First-principles data

crystal & symmetry & case & theory & remark & result \\
\hline
NiSi2 & Fm-3m & Cu on Si's site, rich limits set by the pure elements or spontaneous vacancies, ignoring other compounds & RPBE on r2SCAN geometries & not checked against measurements & solution energy (Ni-rich, Cu from bulk Cu) -0.76 eV; solution energy (Si-rich, Cu from bulk Cu) -0.29 eV \\
TiSi & Pnma & Sc on Ti's site, rich limits set by the pure elements or spontaneous vacancies, ignoring other compounds & PBEsol on r2SCAN geometries & not checked against measurements & solution energy (Ti-rich, Sc from bulk Sc) 0.20 eV; solution energy (Si-rich, Sc from bulk Sc) -1.51 eV \\
W & #223 & Sn substitutional (SnW), lowest-energy inequivalent site & optB86b-vdW on r2SCAN geometries & not checked against measurements & solution energy (against bulk Sn) 1.65 eV \\
Mo interstitial in a-TiSi2O6 & - & charge 0 e, most stable site in each amorphous cell, cell-averaged & r2SCAN+rVV10 on r2SCAN geometries & not checked against measurements; a learned potential made the glass; charge or spin leaves the guest in some cells; an electronic state is unsure & solution energy (against bulk Mo) 2.61 eV; solution energy (against a free Mo atom) -3.38 eV \\
tantalum nitride (Ta4N3) & #139 & Al dopant on a N site (AlN), ordered-vacancy NaCl-type structure, most stable of the symmetry-inequivalent sites & PBEsol on r2SCAN geometries & not checked against measurements & solution energy (against bulk Al and N2) 7.95 eV \\
TiAl & P4/mmm & Br trapped at a vacancy of Al, Br next to 8 Ti and 4 Al, including the vacancy's formation, Br taken from Br2 gas, removed Al referred to the pure element & PBEsol on rescaled r2SCAN geometries & not checked against measurements; run without spin, though r2SCAN would give the crystal moments & solution energy (without zero-point energy) 1.76 eV; solution energy (with zero-point energy from r2SCAN) 1.77 eV \\
tantalum nitride (TaN) & #189 & Hf dopant on a Ta site (HfTa), lowest of the nonequivalent sites, elemental-reference or zero-vacancy-energy bounds for the rich limits, equilibrium with other compounds disregarded & r²SCAN & not checked against measurements; may not be converged with the cell's size & solution energy (Ta-rich, Hf from bulk Hf) -1.50 eV; solution energy (N-rich, Hf from bulk Hf) -4.20 eV \\
zirconium silicide (ZrSi2) & #63 & Zn dopant on a Si site (ZnSi), lowest-energy inequivalent site & PBEsol on r2SCAN geometries & not checked against measurements & solution energy (against bulk Zn and bulk Si) 0.27 eV \\
Zn interstitial in hydrogenated amorphous silicon (a-Si:H, 10 at.% H) & - & charge 0 e, most stable site in each amorphous cell, cell-averaged & HSE06 on r2SCAN geometries & not checked against measurements; a learned potential made the glass; the glass settled further in some cells & solution energy (against a free Zn atom) -1.21 eV \\
zirconium boride (ZrB2) & #191 & interstitial Pd atom (Pd_i) & optB86b-vdW on r2SCAN geometries & not checked against measurements; may not be converged with the cell's size; it pushes an atom of B off its site & solution energy (against bulk Pd) 7.54 eV \\
WN & Pm-3m & interstitial S, most stable site, S takes a site of N and pushes that atom out, S next to 4 W and 8 N, host N displaced off the lattice sites, S taken from H2S with release of H2 & RPBE on rescaled r2SCAN geometries & not checked against measurements; the lowest interstitial has a host atom off its site, which may take a high barrier to reach; in the undisturbed crystal it would dissolve less, bind to vacancies more strongly and perhaps move faster & solution energy (without zero-point energy) 3.43 eV; solution energy (with zero-point energy from r2SCAN) 3.37 eV \\
a-TiSi2O6 & - & one Xe atom, lowest-energy solute site in one amorphous cell, centred 2.59 Å from the nearest atom of the solute-free host, minimum solute–host separation r(Xe–O) = 2.99 Å & r2SCAN+rVV10 & not checked against measurements; a learned potential made the glass; bonds of the glass change; counted from a lower form of the glass & solution energy (from the free gas, negative if bound) 0.48 eV; zero-point correction to the solution energy 0.01 eV \\
niobium nitride (NbN) & #187 & interstitial F atom (F_i), energetically preferred site, F with 3 Nb and 6 N neighbors, HF as the F source, H2 released & r2SCAN+rVV10 on rescaled r2SCAN geometries & not checked against measurements & solution energy (without zero-point energy) 3.17 eV; solution energy (with zero-point energy from r2SCAN) 3.16 eV \\
NbB2 & P6/mmm & Pd on B's site & optB86b-vdW on r2SCAN geometries & not checked against measurements & solution energy (against bulk Pd and bulk B) 2.32 eV \\
an extra Co atom in amorphous HfAl2O5 & - & charge +3, Fermi level at mid-gap, mean over cells' lowest sites & HSE06 on r2SCAN geometries & not checked against measurements; a learned potential made the glass & solution energy (against a free Co atom) -2.31 eV \\
Rh-Al compound RhAl & #221 & K dopant on an Al site (KAl) & r²SCAN & not checked against measurements & solution energy (against bulk K and bulk Al) 5.70 eV \\
titanium silicide (TiSi2) & #63 & Cl bound to the Ti vacancy, Cl coordination: 8 Si, incl. E_f(V_Ti) vs. elemental Ti, Cl source: HCl, H2 released & r²SCAN & not checked against measurements & solution energy (without zero-point energy) 6.97 eV; solution energy (with zero-point energy) 6.95 eV \\
titanium silicide (Ti5Si3) & #193 & interstitial In atom (In_i) & PBEsol on r2SCAN geometries & not checked against measurements; it pushes an atom of Si off its site & solution energy (against bulk In) 1.64 eV \\
iridium oxide (IrO2) & #136 & Be dopant on an Ir site (BeIr) & RPBE on r2SCAN geometries & not checked against measurements & solution energy (against bulk Be and bulk Ir) -2.59 eV \\
tantalum nitride (Ta5N6) & #193 & Be dopant on a N site (BeN) & optB86b-vdW on r2SCAN geometries & not checked against measurements & solution energy (against bulk Be and N2) 3.20 eV \\
an extra La atom in porous organosilicate glass (SiCOH) with two methyl groups to three Si & - & charge 0, mean over cells' lowest sites & HSE06 on r2SCAN geometries & not checked against measurements; the glass is a bond-switching model & solution energy (against a free La atom) -2.88 eV \\
interstitial Rh in OSG (SiCOH) (a quarter of bridging linkages CH2) & - & q = -1 e, Fermi level in mid-gap, arithmetic mean over the global-minimum sites of the cells & r²SCAN & not checked against measurements; the glass is a bond-switching model & solution energy (against bulk Rh) 3.91 eV; solution energy (against a free Rh atom) -1.49 eV \\
Ru-Al compound Ru2Al3 & #139 & Mg dopant on a Ru site (MgRu) & optB86b-vdW on r2SCAN geometries & not checked against measurements & solution energy (against bulk Mg and bulk Ru) 1.93 eV \\
nickel silicide (Ni3Si) & #221 & Os dopant on a Ni site (OsNi), rich limits from the elemental reference phases or the onset of spontaneous vacancy formation, neglecting secondary compound phases & r²SCAN & not checked against measurements & solution energy (Ni-rich, Os from bulk Os) 1.26 eV; solution energy (Si-rich, Os from bulk Os) 0.68 eV \\
molybdenum silicide (Mo3Si) & #223 & P bound to the Si vacancy, P coordination: 12 Mo, incl. E_f(V_Si) vs. elemental Si, P source: PH3, H2 released & r2SCAN+rVV10 on rescaled r2SCAN geometries & not checked against measurements & solution energy (without zero-point energy) 0.42 eV; solution energy (with zero-point energy from r2SCAN) 0.23 eV \\
one excess Ta atom in methyl-terminated silicate glass (SiCOH) having 2 methyl groups per 3 Si atoms & - & q = +1 e, Fermi level in mid-gap, arithmetic mean over the global-minimum sites of the cells & HSE06 on r2SCAN geometries & not checked against measurements; the glass is a bond-switching model & solution energy (against a free Ta atom) -3.87 eV \\
Mo interstitial in a-Ge2As3Se5 & - & q = +1 e, Fermi level in mid-gap, arithmetic mean over the global-minimum sites of the cells & PBEsol on r2SCAN geometries & not checked against measurements; a learned potential made the glass; the guest binds to a flaw of the glass in some cells & solution energy (against bulk Mo) 0.81 eV; solution energy (against a free Mo atom) -6.31 eV \\
Ti-Al compound TiAl3 & #139 & Nb dopant on an Al site (NbAl), lowest of the nonequivalent sites, elemental-reference or zero-vacancy-energy bounds for the rich limits, equilibrium with other compounds disregarded & r²SCAN & not checked against measurements & solution energy (Ti-rich, Nb from bulk Nb) -0.06 eV; solution energy (Al-rich, Nb from bulk Nb) 0.52 eV \\
tantalum carbide (TaC) & #225 & Ga dopant on a Ta site (GaTa) & r²SCAN & not checked against measurements & solution energy (against bulk Ga and bulk Ta) 3.79 eV \\
Sc-Al compound ScAl & #221 & Cr dopant on a Sc site (CrSc), rich limits from the elemental reference phases or the onset of spontaneous vacancy formation, neglecting secondary compound phases & RPBE on r2SCAN geometries & not checked against measurements & solution energy (Sc-rich, Cr from bulk Cr) 1.22 eV; solution energy (Al-rich, Cr from bulk Cr) 0.36 eV \\
MoN & Pnma & interstitial Be & RPBE on r2SCAN geometries & not checked against measurements; the perfect host can distort, which makes this less sure & solution energy (against bulk Be) 1.97 eV \\